Within r2SCAN, harmonic, Cu3Sn [P63/mmc, hexagonal] is found to have a r2SCAN rms vibrational amplitude of Sn per Cartesian direction at 298 K of 0.0861 Å.